{"compound": "Cd1 N6", "space_group": "C2", "system": "uniaxial strain ε = +2.4% along [100]", "method": "r2SCAN", "maximum distance from N to its first-shell neighbors [Å]": 1.199, "mean ε_trans [%]": -0.362}
{"compound": "Al3 N1 P2", "space_group": "Imm2", "method": "HSE06", "maximum distance from N to its first-shell neighbors [Å]": 2.036}